1. Ba₂Pt₄InSn₃ (P-4m2): r²SCAN spectral width of the hyperbolic regime 0.00 eV, absorptive part ε2 of the interband dielectric function averaged from 800 to 2500 nm 36
2. Fe₂CoIr₅ (I4/mmm): r²SCAN DOS at EF with SOC 0.88 per eV per atom, cohesive energy per atom with spin-orbit coupling (SOC) 5.80 eV per atom
3. Mn₃VSe₈ (R-3m): r2SCAN+rVV10 mean Bader charge on manganese atoms 1.14 e, mean Bader charge on vanadium atoms 1.43 e, mean Bader charge on selenium atoms -0.60 e
4. Sc₂Rh₄GaAl (P4/mmm): r²SCAN number of 3d electrons per scandium atom in filled states 1.8, occupied Sc 3d band center relative to the Fermi level -3.04 eV, number of 4d electrons per rhodium atom in filled states 8.4, occupied Rh 4d band center relative to the Fermi level -3.04 eV, number of 4s electrons per gallium atom in filled states 1.2, occupied Ga 4s band center relative to the Fermi level -7.39 eV
5. CaCu₂As₂ (P4/nmm): r²SCAN second-order elastic constant C11 125 GPa, second-order elastic constant C12 66.3 GPa, second-order elastic constant C13 68.6 GPa, second-order elastic constant C33 141 GPa, second-order elastic constant C44 43.7 GPa, second-order elastic constant C66 28.7 GPa
6. Y₆GeSi₂S₃ (C2/m): r²SCAN number of 4d electrons per yttrium atom in filled states 2.0, occupied Y 4d band center relative to the Fermi level -2.70 eV, number of 4s electrons per germanium atom in filled states 1.3, occupied Ge 4s band center relative to the Fermi level -7.91 eV, number of 4p electrons per germanium atom in filled states 3.2, occupied Ge 4p band center relative to the Fermi level -1.42 eV
7. C14H32Br6P2Se (P-1): r2SCAN+rVV10 mean Bader charge on carbon atoms -0.29 e, mean Bader charge on hydrogen atoms 0.05 e, mean Bader charge on phosphorus atoms 2.28 e, mean Bader charge on selenium atoms 0.38 e, mean Bader charge on bromine atoms -0.44 e
8. BaIn4Ga3 (P4/mmm): r²SCAN EFG Vzz (Ba) 1.07 ×10²¹ V/m², electric field gradient asymmetry η at the barium nucleus 0.00, unsigned quadrupole coupling constant (QCC) of Ba 6.08 MHz, highest ν_NQR(Ba) 3.04 MHz, EFG Vzz (In) -6.44 ×10²¹ V/m², electric field gradient asymmetry η at the indium nucleus 0.13
9. ordered Zr₄.₅Ti₀.₅In (P4/mmm): r²SCAN second-order elastic constant C11 136 GPa, second-order elastic constant C12 82.7 GPa, second-order elastic constant C13 77.0 GPa, second-order elastic constant C33 144 GPa, second-order elastic constant C44 66.3 GPa, second-order elastic constant C66 71.5 GPa
10. Mg₂FeRuGe₂ (Ibam): r²SCAN number of 4p electrons per germanium atom in filled states 3.6, occupied Ge 4p band center relative to the Fermi level -3.37 eV
11. CaY₁₂Co₆ (Im-3): r²SCAN mean Bader charge on calcium atoms 0.89 e, mean Bader charge on yttrium atoms 0.92 e, mean Bader charge on cobalt atoms -1.92 e
12. Y₂RhB₁₀ (Pbam): r²SCAN second-order elastic constant C11 350 GPa, second-order elastic constant C12 183 GPa, second-order elastic constant C13 59.2 GPa, second-order elastic constant C22 353 GPa, second-order elastic constant C23 53.9 GPa, second-order elastic constant C33 461 GPa
13. Ti₄Co₃ (R-3): r²SCAN μ0M 0.10 T, spin polarization at the Fermi level 72 %
14. RbScSnCl₆ (P312), 119Sn Mössbauer spectrum: r2SCAN+rVV10 δIS (Sn, rel. to CaSnO₃ or SnO₂) 4.35 mm/s, Mössbauer quadrupole splitting of tin -0.18 mm/s, EFG Vzz (Sn) 2.17 ×10²¹ V/m², electric field gradient asymmetry η at the tin nucleus 0.00
15. Zn₂SnGeN₄ (I-4): r²SCAN EFG Vzz (N) -3.06 ×10²¹ V/m², electric field gradient asymmetry η at the nitrogen nucleus 0.98, unsigned quadrupole coupling constant (QCC) of N 1.51 MHz, highest ν_NQR(N) 1.50 MHz
16. Tl₂PdI₂Cl₄ (C2/m): r2SCAN+rVV10 hull distance 15 meV atom⁻¹, energy of cohesion 2.72 eV per atom, mass per unit volume 5.69 g/cm3, E_form (SOC) -0.760 eV per atom
17. TaV₃Se₈ (P-6m2): r2SCAN+rVV10 nearest-neighbour bond length d(V–Se) 2.50 Å, nearest-neighbour bond length d(Ta–Se) 2.58 Å
18. CaTiAs2 (R-3m): r²SCAN nearest-neighbour bond length d(Ti–As) 2.63 Å, nearest-neighbour bond length d(Ca–As) 2.93 Å
19. KNb₈O₁₄ (Pbam): HSE theoretical band gap 0.2 eV
20. RbScVCl₆ (P-31c): r2SCAN+U+rVV10 EFG Vzz (Rb) -3.56 ×10²¹ V/m², electric field gradient asymmetry η at the rubidium nucleus 0.00, unsigned quadrupole coupling constant (QCC) of Rb 11.5 MHz, highest ν_NQR(Rb) 5.74 MHz, EFG Vzz (Sc) 0.032 ×10²¹ V/m², electric field gradient asymmetry η at the scandium nucleus 0.00
21. BaPdCuGe₂ (I-4m2): r²SCAN unscreened intraband plasma energy 4.83 eV, minimum Drude plasma frequency over polarization directions 4.49 eV, energy of the lowest-lying plasmon 12.20 eV, localized surface plasmon resonance quality factor −ε1/ε2 at 633 nm 0.32, solar absorptivity of the opaque material 44 %, daylight transmittance of a 10 nm film 33 %
22. Sn₃TeSe₃ (P2₁/m): r2SCAN+rVV10 EFG Vzz (Te) -18.8 ×10²¹ V/m², electric field gradient asymmetry η at the tellurium nucleus 0.31
23. Ca₃Pt₂Zn₉ (Immm): r²SCAN mean Bader atomic volume of calcium 13.5 Å³, mean Bader atomic volume of platinum 24.9 Å³, mean Bader atomic volume of zinc 17.8 Å³
24. YCu₂GaSi (I4mm): r²SCAN Fermi-level DOS projected onto Y 4d orbitals (per eV per Y atom) 0.54, Fermi-level DOS projected onto Cu 3d orbitals (per eV per Cu atom) 0.095, Fermi-level DOS projected onto Ga 4s orbitals (per eV per Ga atom) 0.037, Fermi-level DOS projected onto Ga 4p orbitals (per eV per Ga atom) 0.35, Fermi-level DOS projected onto Si 3p orbitals (per eV per Si atom) 0.20
25. KNb₃O₆(TeO₃)₂ (Pbcm): r²SCAN hull distance 0.0 meV atom⁻¹, energy of cohesion 5.55 eV per atom, mass per unit volume 4.84 g/cm3, E_form (SOC) -2.275 eV per atom
26. YAg₃Zn₂ (P6₃/mmc): r²SCAN (remark: metallic, and in good metals electrons carry most of the heat) Pugh's ratio B/G 3.26, longitudinal wave velocity 3.80 km/s, transverse sound velocity 1.77 km/s, average acoustic velocity 2.00 km/s, Debye temperature θD 224 K, κL,min 0.58 W m⁻¹ K⁻¹
27. C₁₄H₁₄CuIN₂O₂ (Pc): r2SCAN+rVV10 mean Bader charge on nitrogen atoms -1.31 e, mean Bader charge on hydrogen atoms 0.08 e, mean Bader charge on copper atoms 0.60 e, mean Bader charge on carbon atoms 0.27 e, mean Bader charge on oxygen atoms -1.19 e, mean Bader charge on iodine atoms -0.53 e
28. phi-Mn₃Al₁₀: r²SCAN bulk modulus K 103 GPa
29. La₂RhAl₇ (P-4m2): r²SCAN mean Bader charge on lanthanum atoms 1.37 e, mean Bader charge on rhodium atoms -2.27 e, mean Bader charge on aluminum atoms -0.07 e
30. MoIr2Si3 (Pmc21): r²SCAN DOS at EF with SOC 0.69 per eV per atom
31. FeCoRh₂ (P4/mmm): r²SCAN real part of the dielectric function at 633 nm -0.14, imaginary part of the dielectric function at 633 nm 24
32. K₂SrGeCl₆ (R3): r2SCAN+rVV10 hole effective mass in the ab plane 2.1 m_0, effective mass of holes in the c direction 2.2 m_0